First-principles data

crystal  space group  method  result  experiment
zinc blende CdSe  -  Boltzmann equation in r2SCAN+rVV10  share of the lattice thermal conductivity that is tunnelling between modes at 300 K by the Boltzmann equation in r2SCAN 2.00 %; ratio of the best direction's lattice thermal conductivity to the worst's at 300 K by the Boltzmann equation in r2SCAN 1.00; lattice thermal conductivity in its worst direction at 300 K by the Boltzmann equation in r2SCAN 7.07 W/(m K); mean width of the phonons, as a share of their frequency, at 300 K by the Boltzmann equation in r2SCAN 2.60 %; mean lattice thermal conductivity in r2SCAN with dispersion forces at 300 K 7.07 W/(m K)  CdSe (hexagonal, P63mc): thermal conductivity = 0.09 W/(cm K)
Cu2MgSe4Si  I-42m  strained cells' levels (r2SCAN, without spin-orbit coupling)  holes' deformation potential 0.9 eV  -